Computed values

harmonic transition-state theory on r2SCAN+rVV10//rev-vdW-DF2 predicts that the reaction Mo(CH2CHCH2)Cp(CO)2* + O* → Mo(CH2CCH2)Cp(CO)2* + OH* on Mo(321) precovered with 10.8 O per nm² (A = 1.67 nm²) (remark: the same calculation in rev-vdW-DF2 missed its lab check on clean surfaces' barriers; an adsorbed state may be short-lived; it may split as it lands; the barrier may be far too high, as the path may not begin at the reactant's lowest pose; may be too fast, as any rise to the separated fragments isn't counted) has a 200 °C forward rate constant per site at unit coverages, log10(k/s⁻¹) of -15.4, a 300 °C forward rate constant per site at unit coverages, log10(k/s⁻¹) of -11.0 and a 400 °C forward rate constant per site at unit coverages, log10(k/s⁻¹) of -7.9.
harmonic transition-state theory on r2SCAN+rVV10//rev-vdW-DF2 predicts that the reaction Ru(chd)(CO)3* → Ru(cyclo[CH2CHCHCHCHCH])(CO)3* + H* on Ru(10-15) precovered with 5.9 O per nm² (1.69 nm² cell, chd: 1,3-cyclohexadiene) (remark: the same calculation in rev-vdW-DF2 missed its lab check on clean surfaces' barriers; a ligand is bound by another atom than usual; the layer rearranges into a higher form than its reference, and a lower one may exist; an adsorbed state may be short-lived; the search may have missed a lower arrangement of the layer; may be too fast, as any rise to the separated fragments isn't counted) has a log10 k_f(200 °C) in s⁻¹ of 1.3, a log10 k_f(300 °C) in s⁻¹ of 3.4 and a log10 k_f(400 °C) in s⁻¹ of 4.9.